compound  symmetry  case  theory  result
Ga₂AlP₂As  Cm  -  HSEsol  computed smallest direct gap 2.279 eV
ordered Cd₀.₂₅Zn₀.₇₅Se₀.₅Te₀.₅  Pm  ε_biax = -3.6% in the (010) plane  HSE06  computed smallest direct gap 1.482 eV; energy relative to the unstrained cell 21.58 meV/atom; mean in-plane stress, positive in tension -3.520 GPa
Cs2TiSe3  Cmcm  -  TASK  computed smallest direct gap 1.683 eV
Sc6InN7  R-3  -  optB86b-vdW  computed smallest direct gap 1.527 eV